First-principles data

triclinic PuTiF₆ (P1̄, triclinic) was studied in r²SCAN+U shifted to the HSE06 gap, where its photon energy at which the direct absorption coefficient reaches 1 μm⁻¹ equals 3.35 eV, its calculated E_onset − Eg equals 0.25 eV, its photon energy at which the direct absorption coefficient reaches 10 μm⁻¹ equals 3.65 eV, its 589 nm absorption coefficient due to k-conserving transitions equals 0.00 per μm and its maximum theoretical PV efficiency for a 0.5-micrometer-thick absorber (direct absorption only) equals 2.4 %.

Within r²SCAN+U+rVV10 shifted to the HSE06 gap, trigonal KUVCl₆ (P3̄1c, trigonal) is found to have a photon energy at which the direct absorption coefficient reaches 1 μm⁻¹ of 3.26 eV, a calculated E_onset − Eg of 0.01 eV, a photon energy at which the direct absorption coefficient reaches 10 μm⁻¹ of 3.69 eV, a 589 nm absorption coefficient due to k-conserving transitions of 0.00 per μm and a maximum theoretical PV efficiency for a 0.5-micrometer-thick absorber (direct absorption only) of 2.0 %.

Within r²SCAN+rVV10 shifted to the HSE06 gap, Na2PbGeBr6 (R3) is found to have a photon energy at which the direct absorption coefficient reaches 1 μm⁻¹ of 3.03 eV, a calculated E_onset − Eg of 0.05 eV, a photon energy at which the direct absorption coefficient reaches 10 μm⁻¹ of 3.49 eV, a 589 nm absorption coefficient due to k-conserving transitions of 0.00 per μm and a maximum theoretical PV efficiency for a 0.5-micrometer-thick absorber (direct absorption only) of 4.1 %.

triclinic C₁₆H₃₀N₄O₂S₂ (P1̄, triclinic) was studied in r²SCAN+rVV10 shifted to the HSE06 gap, where its photon energy at which the direct absorption coefficient reaches 1 μm⁻¹ equals 3.92 eV, its calculated E_onset − Eg equals 0.09 eV, its photon energy at which the direct absorption coefficient reaches 10 μm⁻¹ equals 4.06 eV, its 589 nm absorption coefficient due to k-conserving transitions equals 0.00 per μm and its maximum theoretical PV efficiency for a 0.5-micrometer-thick absorber (direct absorption only) equals 0.1 %.

Ruddlesden–Popper Li₂SrNb₂O₇ (Cmcm, orthorhombic) was studied in r²SCAN shifted to the HSE06 gap, where its photon energy at which the direct absorption coefficient reaches 1 μm⁻¹ equals 4.01 eV, its calculated E_onset − Eg equals 0.83 eV, its photon energy at which the direct absorption coefficient reaches 10 μm⁻¹ equals 4.32 eV, its 589 nm absorption coefficient due to k-conserving transitions equals 0.00 per μm and its maximum theoretical PV efficiency for a 0.5-micrometer-thick absorber (direct absorption only) equals 1.0 %.

Mg6ZnMnO8 (P4/mmm) was studied in r²SCAN+U shifted to the HSE06 gap, where its photon energy at which the direct absorption coefficient reaches 1 μm⁻¹ equals 4.42 eV, its calculated E_onset − Eg equals 1.15 eV, its photon energy at which the direct absorption coefficient reaches 10 μm⁻¹ equals 6.09 eV, its 589 nm absorption coefficient due to k-conserving transitions equals 0.00 per μm and its maximum theoretical PV efficiency for a 0.5-micrometer-thick absorber (direct absorption only) equals 0.1 %.

orthorhombic PdF₄ (palladium tetrafluoride) (Fdd2, orthorhombic) was studied in r²SCAN shifted to the HSE06 gap, where its photon energy at which the direct absorption coefficient reaches 1 μm⁻¹ equals 3.00 eV, its calculated E_onset − Eg equals 0.02 eV, its photon energy at which the direct absorption coefficient reaches 10 μm⁻¹ equals 3.19 eV, its 589 nm absorption coefficient due to k-conserving transitions equals 0.00 per μm and its maximum theoretical PV efficiency for a 0.5-micrometer-thick absorber (direct absorption only) equals 4.6 %.

tetragonal BaMg₂OsH₈ (P4₂/mmc, tetragonal) was studied in r²SCAN shifted to the HSE06 gap, where its photon energy at which the direct absorption coefficient reaches 1 μm⁻¹ equals 4.23 eV, its calculated E_onset − Eg equals 0.92 eV, its photon energy at which the direct absorption coefficient reaches 10 μm⁻¹ equals 4.93 eV, its 589 nm absorption coefficient due to k-conserving transitions equals 0.00 per μm and its maximum theoretical PV efficiency for a 0.5-micrometer-thick absorber (direct absorption only) equals 0.3 %.

Within r²SCAN+U+rVV10 shifted to the HSE06 gap, monoclinic KCaMnCl₅ (C2/c, monoclinic) is found to have a photon energy at which the direct absorption coefficient reaches 1 μm⁻¹ of 5.89 eV, a calculated E_onset − Eg of 0.20 eV, a photon energy at which the direct absorption coefficient reaches 10 μm⁻¹ of 6.74 eV, a 589 nm absorption coefficient due to k-conserving transitions of 0.00 per μm and a maximum theoretical PV efficiency for a 0.5-micrometer-thick absorber (direct absorption only) of 0.0 %.

Within r²SCAN+rVV10 shifted to the HSE06 gap, hexagonal Eu(SH)I (P6₃mc, hexagonal) is found to have a photon energy at which the direct absorption coefficient reaches 1 μm⁻¹ of 2.97 eV, a calculated E_onset − Eg of 0.09 eV, a photon energy at which the direct absorption coefficient reaches 10 μm⁻¹ of 3.28 eV, a 589 nm absorption coefficient due to k-conserving transitions of 0.00 per μm and a maximum theoretical PV efficiency for a 0.5-micrometer-thick absorber (direct absorption only) of 4.8 %.

Within r²SCAN shifted to the HSE06 gap, monoclinic K₂Ba₂NpO₆ (C2/m, monoclinic) is found to have a photon energy at which the direct absorption coefficient reaches 1 μm⁻¹ of 5.18 eV, a calculated E_onset − Eg of 1.02 eV, a photon energy at which the direct absorption coefficient reaches 10 μm⁻¹ of 5.25 eV, a 589 nm absorption coefficient due to k-conserving transitions of 0.00 per μm and a maximum theoretical PV efficiency for a 0.5-micrometer-thick absorber (direct absorption only) of 0.0 %.

Within r²SCAN shifted to the HSE06 gap, Li2BaTiS4 (I-42m) is found to have a photon energy at which the direct absorption coefficient reaches 1 μm⁻¹ of 3.23 eV, a calculated E_onset − Eg of 0.06 eV, a photon energy at which the direct absorption coefficient reaches 10 μm⁻¹ of 3.64 eV, a 589 nm absorption coefficient due to k-conserving transitions of 0.00 per μm and a maximum theoretical PV efficiency for a 0.5-micrometer-thick absorber (direct absorption only) of 2.6 %.

hexagonal NaSrI₃ (P6̄, hexagonal) was studied in r²SCAN+rVV10 shifted to the HSE06 gap, where its photon energy at which the direct absorption coefficient reaches 1 μm⁻¹ equals 4.76 eV, its calculated E_onset − Eg equals 0.25 eV, its photon energy at which the direct absorption coefficient reaches 10 μm⁻¹ equals 4.90 eV, its 589 nm absorption coefficient due to k-conserving transitions equals 0.00 per μm and its maximum theoretical PV efficiency for a 0.5-micrometer-thick absorber (direct absorption only) equals 0.0 %.

trigonal TlCdNpCl₆ (P3̄1c, trigonal) was studied in r²SCAN+rVV10 shifted to the HSE06 gap, where its photon energy at which the direct absorption coefficient reaches 1 μm⁻¹ equals 3.48 eV, its calculated E_onset − Eg equals 0.13 eV, its photon energy at which the direct absorption coefficient reaches 10 μm⁻¹ equals 4.11 eV, its 589 nm absorption coefficient due to k-conserving transitions equals 0.00 per μm and its maximum theoretical PV efficiency for a 0.5-micrometer-thick absorber (direct absorption only) equals 1.0 %.

tetragonal Ag₂BeSiS₄ (I4̄, tetragonal) was studied in r²SCAN shifted to the HSE06 gap, where its photon energy at which the direct absorption coefficient reaches 1 μm⁻¹ equals 3.72 eV, its calculated E_onset − Eg equals 0.33 eV, its photon energy at which the direct absorption coefficient reaches 10 μm⁻¹ equals 4.28 eV, its 589 nm absorption coefficient due to k-conserving transitions equals 0.00 per μm and its maximum theoretical PV efficiency for a 0.5-micrometer-thick absorber (direct absorption only) equals 0.6 %.

Within r²SCAN shifted to the HSE06 gap, monoclinic TbMo₂SbO₉ (C2/c, monoclinic) (remark: 4f levels left out) is found to have a photon energy at which the direct absorption coefficient reaches 1 μm⁻¹ of 4.35 eV, a calculated E_onset − Eg of 0.12 eV, a photon energy at which the direct absorption coefficient reaches 10 μm⁻¹ of 4.57 eV, a 589 nm absorption coefficient due to k-conserving transitions of 0.00 per μm and a maximum theoretical PV efficiency for a 0.5-micrometer-thick absorber (direct absorption only) of 0.0 %.

tetragonal KBa₂Ga₂F₁₁ (I4/mmm, tetragonal) was studied in r²SCAN shifted to the HSE06 gap, where its photon energy at which the direct absorption coefficient reaches 1 μm⁻¹ equals 8.89 eV, its calculated E_onset − Eg equals 0.17 eV, its photon energy at which the direct absorption coefficient reaches 10 μm⁻¹ equals 9.45 eV, its 589 nm absorption coefficient due to k-conserving transitions equals 0.00 per μm and its maximum theoretical PV efficiency for a 0.5-micrometer-thick absorber (direct absorption only) equals 0.0 %.

Within r²SCAN shifted to the HSE06 gap, triclinic SrMoO₃(SeO₃) (P1̄, triclinic) is found to have a photon energy at which the direct absorption coefficient reaches 1 μm⁻¹ of 3.73 eV, a calculated E_onset − Eg of 0.12 eV, a photon energy at which the direct absorption coefficient reaches 10 μm⁻¹ of 4.34 eV, a 589 nm absorption coefficient due to k-conserving transitions of 0.00 per μm and a maximum theoretical PV efficiency for a 0.5-micrometer-thick absorber (direct absorption only) of 0.4 %.

Within r²SCAN+rVV10 shifted to the HSE06 gap, monoclinic CdZnCl₄ (C2/m, monoclinic) is found to have a photon energy at which the direct absorption coefficient reaches 1 μm⁻¹ of 5.50 eV, a calculated E_onset − Eg of 0.25 eV, a photon energy at which the direct absorption coefficient reaches 10 μm⁻¹ of 6.16 eV, a 589 nm absorption coefficient due to k-conserving transitions of 0.00 per μm and a maximum theoretical PV efficiency for a 0.5-micrometer-thick absorber (direct absorption only) of 0.0 %.

rhombohedral Sr₆YGa(BO₃)₆ (R3̄, rhombohedral) was studied in r²SCAN shifted to the HSE06 gap, where its photon energy at which the direct absorption coefficient reaches 1 μm⁻¹ equals 7.18 eV, its calculated E_onset − Eg equals 0.65 eV, its photon energy at which the direct absorption coefficient reaches 10 μm⁻¹ equals 7.57 eV, its 589 nm absorption coefficient due to k-conserving transitions equals 0.00 per μm and its maximum theoretical PV efficiency for a 0.5-micrometer-thick absorber (direct absorption only) equals 0.0 %.

Within r²SCAN+U shifted to the HSE06 gap, monoclinic K₂V₂O₅ (C2/m, monoclinic) is found to have a photon energy at which the direct absorption coefficient reaches 1 μm⁻¹ of 3.40 eV, a calculated E_onset − Eg of 0.15 eV, a photon energy at which the direct absorption coefficient reaches 10 μm⁻¹ of 3.51 eV, a 589 nm absorption coefficient due to k-conserving transitions of 0.00 per μm and a maximum theoretical PV efficiency for a 0.5-micrometer-thick absorber (direct absorption only) of 1.6 %.

Within r²SCAN shifted to the HSE06 gap+SOC, RbLi2BiCl6 (R-3) is found to have a photon energy at which the direct absorption coefficient reaches 1 μm⁻¹ of 3.89 eV, a calculated E_onset − Eg of 0.03 eV, a photon energy at which the direct absorption coefficient reaches 10 μm⁻¹ of 3.89 eV, a 589 nm absorption coefficient due to k-conserving transitions of 0.00 per μm and a maximum theoretical PV efficiency for a 0.5-micrometer-thick absorber (direct absorption only) of 0.1 %.

Within r²SCAN+rVV10 shifted to the HSE06 gap, monoclinic La₂BrCl₅ (Pm, monoclinic) is found to have a photon energy at which the direct absorption coefficient reaches 1 μm⁻¹ of 5.51 eV, a calculated E_onset − Eg of 0.08 eV, a photon energy at which the direct absorption coefficient reaches 10 μm⁻¹ of 5.61 eV, a 589 nm absorption coefficient due to k-conserving transitions of 0.00 per μm and a maximum theoretical PV efficiency for a 0.5-micrometer-thick absorber (direct absorption only) of 0.0 %.

tetragonal Sr₅PoSe₄ (I4/m, tetragonal) was studied in r²SCAN+rVV10 shifted to the HSE06 gap, where its photon energy at which the direct absorption coefficient reaches 1 μm⁻¹ equals 3.16 eV, its calculated E_onset − Eg equals 0.38 eV, its photon energy at which the direct absorption coefficient reaches 10 μm⁻¹ equals 3.64 eV, its 589 nm absorption coefficient due to k-conserving transitions equals 0.00 per μm and its maximum theoretical PV efficiency for a 0.5-micrometer-thick absorber (direct absorption only) equals 3.0 %.

Within r²SCAN+rVV10 shifted to the HSE06 gap, C12H14O2 (P-1) is found to have a photon energy at which the direct absorption coefficient reaches 1 μm⁻¹ of 5.70 eV, a calculated E_onset − Eg of 0.02 eV, a photon energy at which the direct absorption coefficient reaches 10 μm⁻¹ of 6.43 eV, a 589 nm absorption coefficient due to k-conserving transitions of 0.00 per μm and a maximum theoretical PV efficiency for a 0.5-micrometer-thick absorber (direct absorption only) of 0.0 %.

Within r²SCAN+rVV10 shifted to the HSE06 gap, Na3GdI2Br4 (C2) is found to have a photon energy at which the direct absorption coefficient reaches 1 μm⁻¹ of 4.39 eV, a calculated E_onset − Eg of 0.12 eV, a photon energy at which the direct absorption coefficient reaches 10 μm⁻¹ of 5.92 eV, a 589 nm absorption coefficient due to k-conserving transitions of 0.00 per μm and a maximum theoretical PV efficiency for a 0.5-micrometer-thick absorber (direct absorption only) of 0.0 %.

Within r²SCAN shifted to the HSE06 gap, rhombohedral GeNb₂O₆ (R3, rhombohedral) is found to have a photon energy at which the direct absorption coefficient reaches 1 μm⁻¹ of 3.10 eV, a calculated E_onset − Eg of 0.05 eV, a photon energy at which the direct absorption coefficient reaches 10 μm⁻¹ of 4.29 eV, a 589 nm absorption coefficient due to k-conserving transitions of 0.00 per μm and a maximum theoretical PV efficiency for a 0.5-micrometer-thick absorber (direct absorption only) of 2.0 %.

Within r²SCAN shifted to the HSE06 gap, monoclinic CaSO₃ (calcium sulfite) (P2₁/m, monoclinic) is found to have a photon energy at which the direct absorption coefficient reaches 1 μm⁻¹ of 5.86 eV, a calculated E_onset − Eg of 0.05 eV, a photon energy at which the direct absorption coefficient reaches 10 μm⁻¹ of 6.31 eV, a 589 nm absorption coefficient due to k-conserving transitions of 0.00 per μm and a maximum theoretical PV efficiency for a 0.5-micrometer-thick absorber (direct absorption only) of 0.0 %.

K2UBr6 (P-31m) was studied in r²SCAN+rVV10 shifted to the HSE06 gap, where its photon energy at which the direct absorption coefficient reaches 1 μm⁻¹ equals 4.72 eV, its calculated E_onset − Eg equals 1.62 eV, its photon energy at which the direct absorption coefficient reaches 10 μm⁻¹ equals 4.84 eV, its 589 nm absorption coefficient due to k-conserving transitions equals 0.00 per μm and its maximum theoretical PV efficiency for a 0.5-micrometer-thick absorber (direct absorption only) equals 0.4 %.

monoclinic Na₃PaF₇ (Cm, monoclinic) was studied in r²SCAN shifted to the HSE06 gap, where its photon energy at which the direct absorption coefficient reaches 1 μm⁻¹ equals 3.41 eV, its calculated E_onset − Eg equals 0.44 eV, its photon energy at which the direct absorption coefficient reaches 10 μm⁻¹ equals 8.83 eV, its 589 nm absorption coefficient due to k-conserving transitions equals 0.00 per μm and its maximum theoretical PV efficiency for a 0.5-micrometer-thick absorber (direct absorption only) equals 0.9 %.

monoclinic KNaHgSe₂ (P2/c, monoclinic) was studied in r²SCAN+rVV10 shifted to the HSE06 gap, where its photon energy at which the direct absorption coefficient reaches 1 μm⁻¹ equals 2.95 eV, its calculated E_onset − Eg equals 0.34 eV, its photon energy at which the direct absorption coefficient reaches 10 μm⁻¹ equals 3.50 eV, its 589 nm absorption coefficient due to k-conserving transitions equals 0.00 per μm and its maximum theoretical PV efficiency for a 0.5-micrometer-thick absorber (direct absorption only) equals 4.4 %.

Within r²SCAN shifted to the HSE06 gap, YNbON2 (Pmc21) is found to have a photon energy at which the direct absorption coefficient reaches 1 μm⁻¹ of 3.30 eV, a calculated E_onset − Eg of 0.09 eV, a photon energy at which the direct absorption coefficient reaches 10 μm⁻¹ of 3.80 eV, a 589 nm absorption coefficient due to k-conserving transitions of 0.00 per μm and a maximum theoretical PV efficiency for a 0.5-micrometer-thick absorber (direct absorption only) of 2.1 %.